Calculated properties

formula, symmetry, system, method, remark, result, experiment
ordered In₀.₄Al₀.₆P, No. 44, -2% equibiaxial strain in (100), PBEsol, doubtful, static k value 11.6, -
Ir₂Ag₂AlAs, No. 99, -, PBEsol, -, cell volume per atom 16.6 Å^3/atom, -
Li₂IrOsO₆, No. 148, -, PET-OMat-S (machine-learned potential), -, compression modulus 164 GPa, -
AuAlO₂, No. 166, -, PBEsol, doubtful, electronic DOS in a window of about ±0.2 eV centered on the Fermi energy 0.062 states/eV per atom, -
MnMoGe2, P21, +1% biaxial strain in the (001) plane, LDA, -, electronic DOS in a window of about ±0.2 eV centered on the Fermi energy 0.696 states/eV per atom; spin polarization around the Fermi energy 2.26 %; maximum site-projected spin moment 2.311 μ_B, -
Sn₃ZnO₄, No. 12, -, LDA, -, cell volume per atom 15.9 Å^3/atom, -
D023 HfAl₃, -, at 10 GPa, r2SCAN, -, volume change -7.194 %, -
InGaAlSb3, P3m1, -, PET-OMat-S (machine-learned potential), -, frequency of the lowest Γ-point optical mode (negative values denote imaginary frequencies) 33.08 cm-1, -
hcp Co, No. 194, -4.5% biaxial (0001) strain at constant perpendicular cell length, r2SCAN, -, total magnetic moment per atom 1.75 Bohr magnetons per atom, unstrained Co (P63/mmc): saturation moment per atom = 1.7 μB (bulk)
LiCd, Pm-3m, -, PBEsol, -, cell volume per atom 17.2 Å^3/atom, -
Li2CdPd, Fm-3m, -, PET-OMat-S (machine-learned potential), without LO-TO splitting, highest Γ-point phonon frequency 384 cm-1, -
ZrSnSe₄, -, "sheet, in-plane uniaxial ε = +1.2%, ⊥ shortest lattice translation", PBEsol, -, vacuum work function 5.96 eV, -
ZrWMo₂N₄, No. 10, [010] axis strained uniaxially by +1.5%, PET-MAD-S 1.6 (machine-learned potential), -, cell volume per atom 10.6 Å^3/atom, -
WNbS₂Se₂, No. 156, +3% equibiaxial strain in (0001), PBE+D3(BJ), -, cell volume per atom 20.2 Å^3/atom, -
AsAl₂BN₄, No. 6, -, HSE06, -, calculated bandgap 2.22 eV, -
Bi₂Se₂Te, -, "sheet, -0.8% equibiaxial in-plane strain", r2SCAN, -, ionization potential 6.06 eV, -